First-principles data

HSE06 predicts that Al0.75Sc0.25N:P (wurtzite, 4.17% of anion sites substituted) (cell and ions relaxed to zero stress, single Al36Sc12P2N46 SQS cell) has an open-circuit longitudinal sound velocity along the c axis of 9.48 km/s. r2SCAN+rVV10 predicts that Gd-doped wurtzite AlN with Gd on 8.33% of cation sites ((0001) growth plane, +1% biaxial strain, disorder represented by a single quasi-random Al44Gd4N48 supercell) (remark: not checked against measurements) has an open-circuit longitudinal sound velocity along the c axis of 9.46 km/s. LDA predicts that Y-doped wurtzite Al0.67Sc0.33N with Y on 8.33% of cation sites ((0001) growth plane, +1% biaxial strain, disorder represented by a single quasi-random Al28Sc16Y4N48 supercell) (remark: not checked against measurements) has an open-circuit longitudinal sound velocity along the c axis of 7.96 km/s. PBEsol gives wurtzite AlN with Mg on 16.7% of the cation sites and Ge on 16.7% of the cation sites (stress-free, one quasi-random Al32Mg8Ge8N48 cell) an open-circuit longitudinal sound velocity along the c axis of 9.62 km/s. r2SCAN+rVV10 predicts that wurtzite Al0.75Sc0.25N with Y on 16.7% of the cation sites ((0001) film at +3% biaxial strain, one quasi-random Al28Sc12Y8N48 cell) (remark: not checked against measurements) has an open-circuit longitudinal sound velocity along the c axis of 7.87 km/s. r2SCAN gives Cd-doped wurtzite ZnO with Cd on 50% of cation sites (cell and ions relaxed to zero stress, single Zn24Cd24O48 SQS cell) (remark: not checked against measurements; the gap is narrow, which makes responses unsure) an open-circuit longitudinal sound velocity along the c axis of 5.22 km/s. r2SCAN+rVV10 predicts that cation-substituted wurtzite AlN with 12.5 Mg and 12.5 Zr atoms per 100 cation sites and the dopants filling whole columns normal to the basal plane (unstrained Al36Mg6Zr6N48 supercell) has an open-circuit longitudinal sound velocity along the c axis of 9.51 km/s. LDA predicts that B-doped wurtzite AlN with B on 4.17% of cation sites ((0001) growth plane, +3% biaxial strain, disorder represented by a single quasi-random Al46B2N48 supercell) (remark: not checked against measurements) has an open-circuit longitudinal sound velocity along the c axis of 10.32 km/s. HSE06 predicts that wurtzite ZnO with Y on 8.33% of the cation sites and compensating vacancies on 4.17% of the cation sites (stress-free, one quasi-random Zn42Y4O48 cell) (remark: not checked against measurements) has an open-circuit longitudinal sound velocity along the c axis of 5.24 km/s. LDA predicts that La-doped wurtzite Al0.75Sc0.25N with La on 8.33% of cation sites ((0001) growth plane, +2% biaxial strain, disorder represented by a single quasi-random Al32Sc12La4N48 supercell) (remark: not checked against measurements) has an open-circuit longitudinal sound velocity along the c axis of 8.01 km/s. r2SCAN predicts that wurtzite Al0.75Sc0.25N in which Mg replaces 4.17% of the cations and O replaces 4.17% of the anions (cell and ions relaxed to zero stress, single Al34Sc12Mg2N46O2 SQS cell) has an open-circuit longitudinal sound velocity along the c axis of 9.26 km/s. r2SCAN gives wurtzite GaN with Ti on 12.5% of the cation sites and compensating vacancies on 4.17% of the cation sites (stress-free, one quasi-random Ga40Ti6N48 cell) (remark: not checked against measurements) an open-circuit longitudinal sound velocity along the c axis of 7.61 km/s.